Compound	Space group	Theory	Result	lab value
Mg2In4SeS7	Cm	r2SCAN	mass per unit volume 4.25 g/cm³; decomposition energy ΔE_d (compound minus competing phases) 14 meV atom⁻¹; E_coh 3.61 eV/atom	-
orthorhombic GeS	-	rev-vdW-DF2	ΔE_f -0.34 eV/atom	formation enthalpy -69 kJ/mol (298 K)